Computed values

TiWO5 (Pmn21), (100) surface, 5.7 Å film; GGA-PBE; specific surface energy 0.57 J m-2
CoNiF4 (Cmmm), neutral F vacancy (next to 1 Co and 2 Ni), 24-atom cell; GGA-PBE; average outward movement of the atoms coordinating the defect site -0.021 angstrom; largest displacement of a host atom 0.087 angstrom
L10 TiGa (P4/mmm); PET-MAD-S 1.6 (machine-learned potential); volume 15.5 Å^3/atom
RbSn2AsBr2 (P-6m2), neutral Rb self-interstitial, 24-atom cell; GGA-PBEsol; calculated ε(lowest unoccupied) − ε(highest occupied) 0.000 eV